Simulation summary

Compound  Symmetry  Case  Functional  Remark  Result
orthorhombic zirconium disilicide  Cmcm  lanthanum dopant on a silicon site (La(Si)), most favorable crystallographically distinct site  DFT-r2SCAN  -  Bader charge on La 0.96 e; La magnetic moment 0 Bohr magnetons; relaxation volume 22.5 Å3; minimum La-Si distance 2.77 Å; minimum La-Zr distance 2.87 Å
hexagonal lanthanum sesquioxide  P-3m1  hafnium–strontium complex (Hf(La)–Sr(La)), charge state -2, at the O site coordinated by 4 La at 2.37–2.45 Å  DFT-r2SCAN  -  Bader charge on a single La atom at 5.0 Å from the defect centre 2.07 e; Bader charge on a single La atom at 5.1 Å from the defect centre 2.08 e; Bader charge on a single O atom at 5.2 Å from the defect centre -1.39 e; Bader charge on a single La atom at 5.4 Å from the defect centre 2.08 e
Ti-site La in amorphous Ti47N33O20  -  site-averaged  DFT-r2SCAN  a learned potential made the glass  Bader charge on the La atom 1.65 e; Bader volume of La 16.9 Å3; μ(La) 0 Bohr magnetons; separation of the lanthanum atom from its closest neighbor 2.33 Å
an extra La atom in borosilicate glass with four B to 15 Si  -  charge +1, mean over cells  DFT-r2SCAN  the glass is a bond-switching model; an electronic state is unsure  Bader atomic charge of La at the TS of the hop 1.70 e; total magnetic moment at the transition state of migration 1 Bohr magnetons; nearest-neighbor distance of La at the transition state of migration 2.24 Å; network deformation energy of the glass in the activated state of the diffusion hop 5.41 eV
excess La atom in non-crystalline Ru50Ti50  -  largest interstitial voids as initial sites, relaxed, arithmetic mean over sites  DFT-r2SCAN  a learned potential made the glass  q_Bader(La) at the lowest-barrier saddle point 0.90 e; volume of the Bader basin of La at the easiest hop's saddle 20.7 Å3; magnetic moment on La at the transition state for the lowest-energy-barrier hop 0 Bohr magnetons; d_NN(La) at the saddle point of the lowest-barrier hop 2.64 Å